Calculations on Ca2GaNbO6 (space group No. 87) (on the lattice of Sr2GaNbO6) with HSE06 yield a calculated minimum direct band gap of 5.126 eV. With r2SCAN, we obtain for Pb4CdS2Te3 (space group No. 8) (at 2 GPa) a volume of 29 A^3/atom. With HSEsol, we obtain for Pt16BiSb (space group No. 12) a volume of 15 A^3/atom. Calculations on In2Al5As6P (space group No. 160) with MACE-MPA-0 (machine-learned potential) (remark: without LO-TO splitting) yield a highest-frequency Γ mode without LO–TO splitting of 413 1/cm.